DFT results

r2SCAN+rVV10 gives the reaction Mo(MeCp)(CO)2(NO) → Mo(MeCp)(CO)(NO)* + CO (Mo(MeCp)(CO)2(NO) = dicarbonyl(methylcyclopentadienyl)(nitrosyl)molybdenum) on non-crystalline Al2O3 with 7.2 surface OH groups per square nanometer (simulation cell cross-section 1.11 nm²) (remark: one patch of a glass that a learned potential made; the slab has a lower form) a d(Mo–O) of the new bond in the product of 2.18 angstrom.
r2SCAN+rVV10 gives the reaction O-H* + MoCl5 → O-MoCl4* + HCl on OH/4H-SiC(0001) (one OH on every first-layer Si) (simulation cell cross-section 0.98 nm²) (remark: on the hexagonally stacked one of this polytype's two terraces) a d(Mo–O) of the new bond in the product of 1.81 angstrom.